r2SCAN run on MgTiTaN3 (#12) finished: magnetic moment per atom = 0.00 Bohr magnetons per atom
r2SCAN+rVV10 run on PtPaSe (#129) (remark: the magnetic order is undecided) finished: magnetic moment per atom = 0.25 Bohr magnetons per atom
r2SCAN run on CoTi4I3 (#38) (remark: the magnetic order is undecided) finished: magnetic moment per atom = 0.39 Bohr magnetons per atom
r2SCAN+rVV10 run on Cs2NaNiPd2RhTe6 (#12) finished: magnetic moment per atom = 0.00 Bohr magnetons per atom